Computed values

When Fe on Si's site near the interface of pseudomorphic Si0.75Ge0.25 on Si(001) (2.1 Å from interface 1 on the Si0.75Ge0.25 side, site with 4 Si neighbors) is calculated with HSE06 (remark: one site in one model; one charge is only metastable), the thermodynamic charge-state transition energy (+1/0) from the valence band top of Si0.75Ge0.25 is -0.11 eV, the E_CBM(Si0.75Ge0.25) − ε(+1/0) is 1.03 eV, the Fermi energy relative to the Si VBM at which charge states +1 and 0 are equally stable is 0.15 eV and the (+1/0) charge transition level below the CBM of Si is 0.98 eV.